Calculations on gaseous ZrF4(C2H4) (name: (ethylene)tetrafluorozirconium) with ωB97X-D3(BJ) yield a shortest center-to-ligand Zr-F distance of 1.899 Å, a longest center-to-ligand Zr–F distance of 1.912 Å, a zirconium–carbon distance (centre to ligand) of 2.982 Å, a smallest C2H4-Zr-F angle of 75 degrees, a largest C2H4-Zr-F angle of 176 degrees and a minimum bond angle θ(F–Zr–F) of 101 degrees.

With ωB97X-D3(BJ), we obtain for gaseous ZrF4(OMe2)⁺ (doublet, in loosely held pieces, cation of: (dimethyl ether)tetrafluorozirconium) a d_min(Zr–F) of 1.881 Å and a Zr–O distance of 4.310 Å.

With PBE0-D3(BJ), we obtain for gaseous ZrF4(py) (py: pyridine) a smallest Zr-F interatomic distance, central atom to ligand of 1.907 Å, a maximum Zr-F distance between the central atom and its ligands of 1.919 Å, an interatomic distance between the central zirconium atom and the nitrogen atom of the ligand of 2.445 Å, an intrinsic atomic orbital (IAO) charge of the central Zr atom of 1.92 e and an atoms-in-molecules (AIM) charge of the central Zr atom of 2.79 e.

Calculations on gaseous ZrF4(CO)⁻ (doublet, anion of: carbonyltetrafluorozirconium) with ωB97X-D3(BJ) yield a shortest center-to-ligand Zr-F distance of 1.966 Å, a longest center-to-ligand Zr–F distance of 1.979 Å, a Zr–C distance of 2.263 Å, a smallest ∠(C–Zr–F) of 81 degrees, a widest angle at zirconium between Zr–C and Zr–F bonds of 135 degrees and a minimum bond angle θ(F–Zr–F) of 93 degrees.